Simulation summary

We ran DFT (r2SCAN) on a dilute Na dopant in cubic TiFe [No. 221] and found that its heat of solution of Na on Fe's site is 3.51 eV, its heat of solution of Na on Fe's site at saturation is 3.51 eV, its change of volume by one atom of Na on Fe's site is 7.6 Å³ and its binding energy of Na on Fe's site with a vacancy is -0.42 eV.